Calculated properties

gaseous Ir(Me-amd)2⁻, singlet, anion of: bis(N,N'-dimethylacetamidinato)iridium | ωB97X-D3(BJ) (remark: more diffuse functions might bind the anion more) | center-to-ligand Ir-N separation 2.093 Å | smallest N–Ir–N valence angle 62 ° | largest ∠N–Ir–N 180 °